Computed values

According to rSCAN, hexagonal InFeO3 (under 3 GPa pressure) (remark: not the ground state) has a max. atomic spin moment ms of 4.067 Bohr magnetons.

According to PET-MAD-S 1.6 (machine-learned potential), orthorhombic Al5As3Sb2 (No. 44) ((001) in-plane biaxial strain of +1%) has a V/N of 26 Å^3/atom.

At the PET-MAD-S 1.6 (machine-learned potential) level, trigonal NbGaN2 (No. 156) shows a GH of 83.66 GPa, an isotropic Young's modulus in the Voigt–Reuss–Hill (VRH) scheme of 222.0 GPa, an elastic constant C11 of 330.5 GPa, an elastic constant C12 of 148.1 GPa, an elastic constant C13 of 135.1 GPa and an elastic constant C33 of 438.4 GPa.

According to PBEsol+DMFT, Fe2CoSn3 (Cmmm) has a largest lasting magnetic moment of any d shell in the paramagnetic regime of 1.587 Bohr magnetons, a maximum equal-time d-shell moment of 2.198 Bohr magnetons and a QP mass enhancement of 3.443.